Crystal	System	Functional	Result
monoclinic ZrO<sub>2</sub>, space group P21/c	clamped to the polar phase's (001) plane at +1% biaxial strain, in its own lowest orientation	r2SCAN+rVV10	lattice angle β 99.0 degrees; unit-cell volume per cation site 35.20 Å^3; mean in-plane stress (tensile positive) 3.4 GPa
Ca:Hf<sub>0.5</sub>Zr<sub>0.5</sub>O<sub>2</sub>, monoclinic P21/c, with Ca on 3.12% of cation sites, compensating V_O on 1.56% and uncompensated V_O on 1.56% of O sites	stress-free, one quasi-random Zr16Hf15CaO62 cell	r2SCAN+rVV10	lattice angle β 99.1 degrees; unit-cell volume per cation site 34.78 Å^3
monoclinic (P21/c) HfO2	clamped to the polar phase's (011) plane at 0% biaxial strain, in its own lowest orientation	r2SCAN+rVV10	lattice angle β 94.4 degrees; unit-cell volume per cation site 35.67 Å^3; mean in-plane stress (tensile positive) 11.2 GPa
Sr-doped m-ZrO<sub>2</sub> (P21/c), 3.12 cat% Sr, with 1.56% compensating O vacancies	stress-free, one quasi-random Zr31SrO63 cell	r2SCAN+rVV10	lattice angle β 99.0 degrees; unit-cell volume per cation site 35.28 Å^3